According to DFT (r2SCAN), Sc3CuGe3 (C2/m) has a states at the Fermi level of 0.46 per eV per atom.
At the DFT (r2SCAN) level, Sc4MgRh2Zn (R-3m) shows a states at the Fermi level of 0.63 per eV per atom.
At the DFT (r2SCAN) level, Ta3Mn3C (I41md) shows a states at the Fermi level of 0.37 per eV per atom.
According to DFT (r2SCAN), Ni3Pd4 (C2/m) has a states at the Fermi level of 1.01 per eV per atom.
At the DFT (r2SCAN) level, Ti6MnSb2 (P-62m) shows a states at the Fermi level of 0.70 per eV per atom.
At the DFT (r2SCAN) level, Co4GeN (C2/c) shows a states at the Fermi level of 0.49 per eV per atom.
At the DFT (r2SCAN) level, V12RhSn3 (Pmmm) shows a states at the Fermi level of 0.90 per eV per atom.
According to DFT (r2SCAN), LaMgAg2 (R-3m) has a states at the Fermi level of 0.81 per eV per atom.
At the r2SCAN+rVV10 level, BiSn4S7 (Cm) shows a states at the Fermi level of 0.33 per eV per atom.
According to DFT (r2SCAN), ScZrC (P21/c) has a states at the Fermi level of 0.68 per eV per atom.
According to DFT (r2SCAN), Sc3FeZn2 (P4/mmm) has a states at the Fermi level of 0.89 per eV per atom.
According to r2SCAN+rVV10, Ba2AgZrTe5 (Cmc21) has a states at the Fermi level of 0.42 per eV per atom.
At the DFT (r2SCAN) level, Ba4Ni3CoS8 (Amm2) shows a states at the Fermi level of 0.31 per eV per atom.
At the DFT (r2SCAN) level, HfGa4Al (P21/m) shows a states at the Fermi level of 0.30 per eV per atom.
At the DFT (r2SCAN) level, ScRhAu2 (P4/mmm) shows a states at the Fermi level of 0.18 per eV per atom.
According to DFT (r2SCAN), CaAu6Zn2 (P6/mmm) has a states at the Fermi level of 0.36 per eV per atom.
At the DFT (r2SCAN) level, Hf3Ru4Sb (R-3m) shows a states at the Fermi level of 0.48 per eV per atom.
According to DFT (r2SCAN), HfTaP (Pnma) has a states at the Fermi level of 0.45 per eV per atom.
At the DFT (r2SCAN) level, Sr2Pt3Al5 (Ibam) shows a states at the Fermi level of 0.38 per eV per atom.
At the DFT (r2SCAN) level, LaAuSi (P63/mmc) shows a states at the Fermi level of 0.36 per eV per atom.
According to DFT (r2SCAN), CaIr2Si2 (P4/nmm) has a states at the Fermi level of 0.41 per eV per atom.
According to DFT (r2SCAN), MoPd4Pt5 (P4/mmm) has a states at the Fermi level of 1.34 per eV per atom.
At the DFT (r2SCAN) level, RhV3S6 (P-1) shows a states at the Fermi level of 0.059 per eV per atom.
According to DFT (r2SCAN), Ti6SnSb (Amm2) has a states at the Fermi level of 0.55 per eV per atom.
At the DFT (r2SCAN) level, La2GaSi2 (C2/m) shows a states at the Fermi level of 0.30 per eV per atom.
According to r2SCAN+rVV10, SbTe (Imm2) has a states at the Fermi level of 0.039 per eV per atom.
At the DFT (r2SCAN) level, YbNi2Ge (P63/mmc) shows a states at the Fermi level of 0.95 per eV per atom.
At the DFT (r2SCAN) level, Sc2ZrO (Cmmm) shows a states at the Fermi level of 0.78 per eV per atom.
At the DFT (r2SCAN) level, Ca2C2H (C2/c) shows a states at the Fermi level of 0.35 per eV per atom.
At the DFT (r2SCAN) level, Ni2CuGa2 (P4/mbm) shows a states at the Fermi level of 0.42 per eV per atom.
At the DFT (r2SCAN) level, TaIr2Zn (Pmmm) shows a states at the Fermi level of 0.41 per eV per atom.
According to DFT (r2SCAN), Ca5LaTl6 (Cmmm) has a states at the Fermi level of 0.50 per eV per atom.